First-principles data

With a mean-field microkinetic model on r2SCAN+rVV10//rev-vdW-DF2 (worse than guessing on published processes), we obtain for an AB-type thermal ALD process for Mo on Mo(321) (A = Mo((CH₃)₃CN)2(N(CH₃)₂)2, B = HCOOH) (doses: 10 Pa for 2 s then 100 Pa for 10 s, with 5 s purges) (remark: this model missed its lab check; every site acts as a step edge in the model; the model has no sink for the precursor's carbon, so any that stays limits growth; saturation is unsure, as dense layers rebuild the surface; no growth of Mo, with solid MoO2 favoured; that may be false, as this functional puts deposition too far uphill; not yet steady) a net areal density of Mo atoms added per cycle at 200 °C of 0.028 atoms/nm². With a mean-field microkinetic model on optB88-vdW//rev-vdW-DF2 (worse than guessing on published processes), we obtain for Mo(PF₃)₆/SiH₃CH₃ thermal ALD of MoSi₂ (Mo(PF₃)₆ dosed first) on Si-terminated t-MoSi₂(112) (t = tetragonal) (doses: 10 Pa for 2 s then 100 Pa for 10 s, with 5 s purges) (remark: this model missed its lab check; saturation is unsure, as dense layers rebuild the surface; no growth of MoSi2, with solid SiC favoured; that may be false, as this functional puts deposition too far uphill) a net areal density of Mo atoms added per cycle at 100 °C of 0.00 atoms/nm², a net areal density of Si atoms added per cycle at 100 °C of 0.00 atoms/nm², a net areal density of Mo atoms added per cycle at 200 °C of 0.00 atoms/nm² and a net areal density of Si atoms added per cycle at 200 °C of 0.00 atoms/nm².